compound	space group	system	functional	result
LaIrGeN	P4/nmm	-	GGA-PBEsol	average DOS within approximately ±0.2 eV of the Fermi level 0.361 states/eV per atom; shear modulus (VRH average) 71.96 GPa; VRH Young's modulus 187.3 GPa; elastic stiffness c11 220.5 GPa; elastic stiffness c12 110.6 GPa; elastic stiffness c13 115.4 GPa
VO<sub>2</sub> (vanadium dioxide)	I4/m	(110) surface plane, thickness t = 14.1 Å	r²SCAN	average DOS within approximately ±0.2 eV of the Fermi level 0.312 states/eV per atom; spin polarization near the Fermi level 100 %; largest single-site spin moment (m<sub>max</sub>) 1.023 μ_B
Cd<sub>2</sub>SnGeAs<sub>4</sub>	I-42m	-	GGA-PBEsol	average DOS within approximately ±0.2 eV of the Fermi level 0.110 states/eV per atom; shear modulus (VRH average) 23.44 GPa; VRH Young's modulus 61.88 GPa; elastic stiffness c11 76.26 GPa; elastic stiffness c12 46.43 GPa; elastic stiffness c13 47.09 GPa
LaIrIn4	Pmma	(001) surface, 7.4 Å film	SOGGA	average DOS within approximately ±0.2 eV of the Fermi level 0.683 states/eV per atom